DFT results

r²SCAN+rVV10 gives Ga₆AlSb₇ [Cm] a theoretical widest gap near the Fermi level of 0.584 eV and a theoretical gap between filled and empty levels of 0.584 eV.
HSE predicts that the (110) surface of V2Ru2Ga [Cmcm] (5.9 Å film) has a density of states within about 0.2 eV of the Fermi level of 0.495 states/eV per atom.
r²SCAN+rVV10 gives a neutral manganese antisite on the strontium site in SrCaMnO₄ [I4mm] (28-site supercell, all Δμ = 0 relative to the elemental phases) a defect formation energy of 3.79 eV.
r²SCAN+SOC gives Sc₃Pd₂Al₃Si [P6̄2m] a volume of 17.5 Å³ per atom.